First-principles data

Crystal	Symmetry	Case	Theory	Remark	Result
gas-phase silylation Pt(CH3)3Cp + SiH4 → Pt(SiH3)(CH3)3 + CpH	-	-	ωB97X-D3(BJ)	-	activation entropy at 298 K and 1 bar relative to the separated reactants on the singlet surface -169.6 J/(mol K); change in zero-point energy on going from the free reactants to the singlet transition state 2.5 kJ mol⁻¹
pentatitanium trisilicide	P6₃/mcm	exchange of a host Ti atom with a neighboring Ti vacancy, 3.22 Å jump with fractional vector -0.25, 0.25, 0, from the 6g Ti site to an equivalent one	RPBE	not checked against measurements; not relaxed in its magnetic state	forward hop barrier 2.00 eV
a-Al₂O₃ surface, F surface density 7.2 nm⁻²	-	reaction Al* + 3 F* + 3 Zn(C2H5)2(g) → Al vacancy + Al(C2H5)3(g) + 3 ZnF(C2H5)(g) at a top Al atom (originally bonded to 2 O and 2 F), 1.11 nm² cell	ωB97M-V//r2SCAN+rVV10	r2SCAN+rVV10 missed its lab check on which materials etch; one patch of a glass that a learned potential made; the surface is metastable, as it has a lower form	energy change of the overall reaction per etched atom 5.45 eV
SiI₃CH₃(ads) on Si-terminated TiSi₂(111), C54 phase	-	-	r2SCAN+rVV10//rev-vdW-DF2	the same calculation in rev-vdW-DF2 missed its lab check	energy of adsorption (negative = exothermic) -0.66 eV; ΔE_form (ref. CH₄(g), SiH₄(g), HI(g), H₂(g)) -2.70 eV